Computed values

We ran r2SCAN on r2SCAN+rVV10 geometries on an F atom (bonded to W, and to Ti of the surface; F-W 2.15 Å, F-surface Ti 1.94 Å) of intact adsorbed WF6 on bare C54-TiSi2(001) (coverage 0.64 per nm²) (remark: the thin slab distorts; the surface is metastable, as it has a lower form; at best metastable, as a reacted form is lower) and found that its F Bader charge (ground state) is -0.70 e, its QTAIM charge of F in the presence of the core hole, including the hole's charge is -0.03 e and its extra electrons in the adsorbate's Bader volumes with the core hole relative to the ground state (overestimate of charge transfer) is 0.56.
When substitutional Ge on the Si site next to an interstitial F atom (Ge$_\text{Si}$–F$_\text{i}$) in α-quartz silicon dioxide (charge -1, atom: F with 1 Ge at 1.84 Å, part of the defect) is calculated with r2SCAN, the net Bader charge on F in the ground state is -0.78 e.
When a surface F atom (bonded to Al; accepting an H bond from F; 0.4 Å above the adsorbate-free surface's top heavy atom) beside intact adsorbed HF on amorphous Al$_{2}$O$_{3}$ with 7.2 F atoms/nm² (adsorbed at a surface density of 0.90 × 10¹⁴ per cm²) is calculated with r2SCAN on r2SCAN+rVV10 geometries (remark: one small patch, and a learned potential made the glass; the surface is metastable, as it has a lower form; at best metastable, as a reacted form is lower; a bond of the surface opens), the F Bader charge (ground state) is -0.82 e and the QTAIM charge of F in the presence of the core hole, including the hole's charge is 0.00 e.
When an interstitial F atom next to an interstitial H atom (F$_\text{i}$–H$_\text{i}$) in gallium(III) nitride (GaN) (charge 0, atom: F with 3 Ga at 1.94 to 2.15 Å and 5 N at 2.31 to 2.43 Å, part of the defect) is calculated with r2SCAN, the net Bader charge on F in the ground state is -0.84 e.
We ran r2SCAN on r2SCAN+rVV10 geometries on an F atom (bonded to 2 Al of the surface) of the adsorbed product of the step MoF6 → MoF5* + F* on bare Al(111) (coverage 0.91 per nm²) (remark: the product may have lower forms) and found that its F Bader charge (ground state) is -0.98 e, its QTAIM charge of F in the presence of the core hole, including the hole's charge is -0.20 e and its extra electrons in the adsorbate's Bader volumes with the core hole relative to the ground state (overestimate of charge transfer) is 0.29.
We ran r2SCAN on substitutional P on the Si site next to an interstitial F atom (P$_\text{Si}$–F$_\text{i}$) in 4H-carborundum (4H polytype, charge 0, on the Si site with 4 C at 1.88 to 1.89 Å, atom: F with 3 Si at 1.86 to 1.88 Å and 6 C at 2.24 to 2.29 Å, part of the defect) and found that its net Bader charge on F in the ground state is -0.97 e.
We ran r2SCAN on r2SCAN+rVV10 geometries on an F atom (in F5Mo; bonded to Mo; one of 3 alike) of reacted MoF6 (split into F5Mo (on Hf and O) and F (on Hf)) on clean m-HfO$_{2}$($\bar{1}$11) (adsorbed at a surface density of 0.76 × 10¹⁴ per cm²) (remark: other products may be lower) and found that its F Bader charge (ground state) is -0.56 e and its max–min spread in initial-state F 1s chemical shifts among like atoms is 0.16 eV.
We ran r2SCAN on r2SCAN+rVV10 geometries on an F atom (bonded to Si of the surface) of reacted NF3 (split into F2N (on Ge) and F (on Si)) on Si0.5Ge0.5(100)-(2×1), with one H on each dimer atom (coverage 0.82 per nm²) (remark: one random arrangement of the alloy; other products may be lower) and found that its F Bader charge (ground state) is -0.86 e, its QTAIM charge of F in the presence of the core hole, including the hole's charge is -0.06 e and its extra electrons in the adsorbate's Bader volumes with the core hole relative to the ground state (overestimate of charge transfer) is 0.19.